DFT results

compound	system	functional	remark	reaction energy of the ligand uptake step [eV]
LaF3(0001)	reaction La* + F* + Hacnac(g) → La(acnac)* + HF(g) (acnac = 4-iminopent-2-en-2-olate) at a top La atom (originally bonded to 9 F), 1.33 nm² cell	ωB97M-V//r2SCAN+rVV10	not checked against measurements	0.13
glassy ZrF4	reaction Zr(CH3)* + F* + Al(CH3)3(g) → Zr(CH3)2* + AlF(CH3)2(g) at a top Zr atom (originally bonded to 6 F), 1.39 nm² surface cell	ωB97M-V//r2SCAN+rVV10	not checked against measurements; one site of one small amorphous model	0.24
bare NiO(100) surface	reaction Ni* + Hacac(g) → Ni(acac)* + H* (on O) at a top Ni atom (originally bonded to 5 O), 1.38 nm² surface cell	ωB97M-V//r2SCAN+rVV10	not checked against measurements	-1.36
glassy AlOF	reaction AlH2* + F* + SiH4(g) → AlH3* + SiH3F(g) at a top Al atom (originally bonded to 4 F and 2 O), reconstructed surface, 1.39 nm² cell	HSE06-D3(BJ)//r2SCAN+rVV10	not checked against measurements; a state may be metastable; one site of one small amorphous model	2.18
clean monoclinic HfO2(-111) surface	reaction Hf(OCH3)3* + CH3OH(g) → Hf(OCH3)4* + H* (on O) at a top Hf atom (originally bonded to 6 O), 1.31 nm² surface cell	HSE06-D3(BJ)//r2SCAN+rVV10	not checked against measurements; a state may be metastable	-0.84
bare α-Fe2O3(01-12)	reaction Fe* + HCOOH(g) → Fe(HCOO)* + H* (on O) at a top Fe atom (originally bonded to 5 O), 1.35 nm² cell	HSE06-D3(BJ)//r2SCAN+rVV10	not checked against measurements	-2.21
bare MgO(100)	reaction Mg(acac)* + Hacac(g) → Mg(acac)2* + H* (on O) at a top Mg atom (originally bonded to 5 O), 1.41 nm² cell	HSE06-D3(BJ)//r2SCAN+rVV10	not checked against measurements; a state may be metastable; crowded by its periodic images	-1.36
5-coordinated surface site of GaF3 (01-12)	reaction Ga* + F* + Hhfac(g) → Ga(hfac)* + HF(g) at a top Ga atom (originally bonded to 5 F), 2.01 nm² surface cell	RPBE//r2SCAN+rVV10	not checked against measurements	0.67